r2SCAN gives a neutral vacancy on the tin sublattice in Zr5Sn4 (space group P6_3/mcm) (Wyckoff position 2b (0, 0, 0), in the Sn-rich limit) a formation energy before relaxation of 1.16 eV and a total magnetic moment change ΔM of 0.0 μB. r2SCAN+rVV10 with HSE06 band edges predicts that Sn on Bi's site in Y3Au3Bi4 (space group I-43d) (in the growth that favours it most) has a defect formation energy ΔH_D,q (q = 0, E_F = E_V) of 0.62 eV and a defect formation energy ΔH_D,q (q = -1, E_F = E_V) of 0.68 eV. r2SCAN gives Na6ZnSn2 (010) (space group C2/m) (terminated by Na6ZnSn2 over Na6ZnSn2) a surface formation energy of 0.4 J m-2. r2SCAN+rVV10 with HSE06 band edges predicts that a vacancy on the zinc sublattice in ordered Cd0.5Zn0.5Se (space group P-4m2) (remark: further charges may be stable) has an E_ZPL (electron capture, initial charge -1) of 0.98 eV, a structural relaxation energy after a defect of charge -1 captures an electron of 0.39 eV, an average phonon energy for electron capture in charge state -1 of 15 meV, a lower-bound Huang-Rhys factor for capture of an electron by the defect with charge -1 of 26.2, a classical barrier for nonradiative electron capture in the -1 charge state of 0.22 eV and an emission peak energy for radiative electron capture in charge state -1 of 0.59 eV. r2SCAN+rVV10 with HSE06 band edges gives fluorine at the tellurium position in MgCdTeSe (space group R3m) (in the growth environment that most promotes this defect) a defect formation energy E^f for a mid-gap Fermi level of 1.91 eV. r2SCAN predicts that the (0001) surface of Ba4Mn3ScO12 (space group R-3m) (ending in 3 O over Ba and Mn and, on the other side, ending in Mn over Ba) has a mean surface energy γ of 1.43 J m-2 and a mean surface stress (f_xx + f_yy)/2 (tension positive) of -0.9 N/m. r2SCAN predicts that Hf2MnFe3 (0001) (space group R-3m) (terminated by Hf over Mn and, on the other side, terminated by 3 Fe over Hf) has a mean surface energy γ of 2.45 J m-2 and a mean surface stress (f_xx + f_yy)/2 (tension positive) of 0.6 N/m. r2SCAN gives Ni and Sc on each other's sites in ScNi2 (space group Fd-3m) (charge: 0) an energy cost of swapping two nearby atoms of 2.02 eV.